{"formula": "AlTi4Mo16Se12S20", "sg": "P-43m, No. 215", "xc": "DFT (r2SCAN)", "enthalpy of formation [eV/atom]": -0.88}
{"formula": "PtCdIn2", "sg": "Cmcm", "xc": "DFT (r2SCAN)", "theoretical density [g/cc]": 9.46, "formation energy ΔE_cp relative to the most competing phases [meV per atom]": 80, "crystal binding energy relative to isolated atoms [eV/atom]": 3.26, "DOS at E_F [per eV per atom]": 0.40}